Simulation summary

ScInY2N4 (Cm) was studied in GGA-PBEsol, where its formation energy equals -1.39 eV/atom.
Within LDA, Cd<sub>5</sub>HgSe<sub>6</sub> (#156) is found to have a formation energy of -0.47 eV/atom.
Ag<sub>2</sub>As<sub>2</sub>LaSr (#164) was studied in PET-OMat-S (machine-learned potential), where its bulk modulus equals 55 GPa.
Within GGA-PBEsol, CSn<sub>7</sub> (#215) is found to have a density of states within about 0.2 eV of the Fermi level of 0.369 states/eV per atom.
Within GGA-PBEsol, AcLuS<sub>3</sub> (#63) is found to have a calculated band gap of 0.67 eV.
Within GGA-PBEsol, CCo<sub>3</sub>Zn (#221) is found to have a calculated band gap of 0.00 eV.
K<sub>2</sub>NaP (#225) was studied in RPA@r²SCAN, where its formation energy equals -0.20 eV/atom.
Cu<sub>2</sub>SeSnTe<sub>3</sub>Zn (#8) was studied in MACE-MPA-0 (machine-learned potential), where its lowest optical phonon at the zone centre (negative if imaginary) equals 49.90 cm⁻¹.
CoPd<sub>3</sub> (#123) (biaxial ε<sub>∥</sub> = +2%, (001) plane) was studied in CHGNet 0.3.0 (machine-learned potential) (remark: without LO-TO splitting), where its highest zone-center phonon frequency equals 160 cm-1.
Within LDA (VWN)+SOC, Pt3Al (Pm-3m) is found to have a density of states within about 0.2 eV of the Fermi level of 0.650 states/eV per atom and a mean Fermi velocity of 3.514 10⁵ m/s.
Within GGA-PBEsol, AlCu<sub>2</sub>W (#99) is found to have a lowest optical phonon at the zone centre (negative if imaginary) of 120.7 cm⁻¹, a resistivity from phonons at 300 K (in the basal plane) of 13.05 μΩ cm, a resistivity from phonons at 300 K (along c) of 19.98 μΩ cm, an electron-phonon coupling constant λ of 0.387 and an electrons' mean free path at 300 K of 9.908 nm.
Within LDA, BeHg<sub>6</sub>S<sub>2</sub>Se<sub>5</sub> (#160) is found to have a calculated band gap of 0.00 eV.
Within HSE, AgAsMg (#129) is found to have a bulk modulus of 73 GPa.
Within r²SCAN, Cu3Si (Pm-3m) (on the lattice of Ni3Si) is found to have an electron-phonon coupling constant λ of 0.197 and an electrons' mean free path at 300 K of 23.94 nm.
Within HSE, BrIP<sub>2</sub>Pb<sub>4</sub> (#10) (constrained to the Ba<sub>4</sub>P<sub>2</sub>IBr lattice) is found to have a calculated band gap of 0.31 eV.
Within LDA, Au<sub>2</sub>BrCs<sub>3</sub> (#71) is found to have a hole mass (harmonic mean over directions) of 0.665 m_e.